First-principles data

* ZrN [Fm-3m, No. 225], vacancy-assisted Fe migration, at a Zr lattice site with a paired Zr vacancy, rich limits bounded by the pure elements or by spontaneously forming vacancies, no competing compounds included: PBEsol on r²SCAN geometries (remark: the same calculation in r2SCAN missed its lab check; diffusion in real samples may be far faster) activation energy for diffusion including vacancy formation in the zirconium-rich limit 5.88 eV, activation energy for diffusion including vacancy formation in the nitrogen-rich limit 2.90 eV